Simulation summary

[r2SCAN+rVV10] CaAl₂O₄ (P2₁): bulk modulus B_0 = 84 GPa